DFT results

compound & system & functional & remark & result \\
\hline
amorphous phase of InGaZnO$_4$ (3 K/ps quench) & O atom (bonded to 2 Ga and 1 Zn; 2.79 Å from the defect) at an O vacancy holding two H (charge 0; as two H on metals; the missing O was bonded to 1 In, 1 Ga and 2 Zn; nearest metals Ga at 1.9 Å, Zn at 2.2 Å, In at 2.4 Å, Zn at 2.5 Å and Ga at 3.5 Å) & r²SCAN & such values missed their lab check; a learned potential made the glass & quadrupole coupling C_Q of ¹⁷O 4.68 MHz; field-gradient asymmetry η 0.38 \\
amorphous oxide with a metal composition of In:Ga:Zn = 1:1:2 & O atom (bonded to 1 In and 2 Ga; 3.69 Å from the defect) at interstitial H (charge -1; as a hydroxyl; nearest metals Ga at 2.4 Å, In at 2.6 Å, Zn at 2.9 Å, Ga at 3.1 Å and Ga at 3.3 Å) & r²SCAN & such values missed their lab check; a learned potential made the glass; metals trap two of the electrons, and in HSE06 such forms are almost never as stable as charge +1; includes a lasting rearrangement of the glass & quadrupole coupling C_Q of ¹⁷O 5.98 MHz; field-gradient asymmetry η 0.41 \\
amorphous oxide with a metal composition of In:Ga:Zn = 2:1:1 & O atom (bonded to 3 In and 1 Ga; 3.92 Å from the defect) at interstitial H (charge +1; as a hydroxyl; nearest metals In at 2.6 Å, Ga at 2.6 Å, In at 2.6 Å, Ga at 2.6 Å and In at 2.9 Å) & r²SCAN & such values missed their lab check; a learned potential made the glass; includes a lasting rearrangement of the glass & quadrupole coupling C_Q of ¹⁷O -2.26 MHz; field-gradient asymmetry η 0.42 \\
amorphous In-Zn oxide (In:Zn = 1:3) & O atom (bonded to 3 Zn; 2.98 Å from the defect) at an O vacancy (charge 0; the missing O was bonded to 4 Zn; nearest metals Zn at 1.5 Å, Zn at 1.9 Å, Zn at 2.2 Å, Zn at 2.3 Å and Zn at 3.3 Å) & HSE06 on r2SCAN geometries & such values missed their lab check; a learned potential made the glass; includes a lasting rearrangement of the glass & quadrupole coupling C_Q of ¹⁷O -3.85 MHz \\
amorphous oxide with a metal composition of In:Ga:Zn = 3:2:1 & O atom (neighbours Ga at 1.97 Å (which has 5 O), Zn at 2.01 Å (4 O), In at 2.06 Å (5 O), In at 2.27 Å (6 O); 3.12 Å from the defect) at interstitial H (charge -1; as H on metal; nearest metals Ga at 1.8 Å, In at 2.0 Å, Zn at 2.4 Å, In at 2.5 Å and Ga at 2.8 Å) & LAK on r2SCAN geometries & such values missed their lab check; a learned potential made the glass; usually not the lowest form at this charge; includes a lasting rearrangement of the glass & quadrupole coupling C_Q of ¹⁷O -2.72 MHz; field-gradient asymmetry η 0.77 \\